Computed values

r²SCAN+rVV10 gives the reaction H* + H* → H2(g) (recombinative desorption) at neighbouring atoms of two dimers in one row (Ge-H and Ge-H) on otherwise clean Si0.75Ge0.25(001)-2×1, strained to the lattice of Si (−1.0%) (2.36 nm² cell) (remark: one random arrangement of the alloy) a zero-point correction to the activation barrier of -0.11 eV and a zero-point correction to the reaction energy (to the separated products) of -0.14 eV. r²SCAN+rVV10 predicts that the reaction C (second layer) + Si (top layer) → C (top layer) + Si (second layer) (direct exchange between the top two layers; the two bonded atoms swap places directly, with no adatom or vacancy to help) on Cl-covered Si(001)-2×1, strained by +3.0% in its plane (surface cell area 2.51 nm²) has a zero-point correction to the activation barrier of -0.02 eV and a zero-point correction to the reaction energy of 0.00 eV. r²SCAN+rVV10 gives the reaction SiH4(g) → SiH3* + H* (dissociative adsorption) at two neighbouring rebonded atoms at a step's foot (bare Si and bare Si) on clean Si(001)-(2×1) surface with rebonded SB step edges (surface cell area 4.73 nm²) (remark: the steps were kept buckled, though a level form with spins is lower in some methods) a zero-point correction to the activation barrier (from the adsorbed state) of -0.03 eV, a zero-point correction to the transition-state energy (relative to the separated reactants) of 0.00 eV and a zero-point correction to the adsorption energy before reaction of 0.03 eV. r²SCAN+rVV10 gives the reaction AlMe3 → AlMe2* + Me* (dissociative adsorption) on Ru(0001) with an ordered (2×2) adlayer of hcp-site O at θ = 1/4 (surface cell area 1.01 nm²) (remark: the saddle covers only a later part of the step) a zero-point correction to the activation barrier (from the start of the path) of -0.01 eV and a zero-point correction to the transition-state energy (relative to the separated reactants) of 0.07 eV.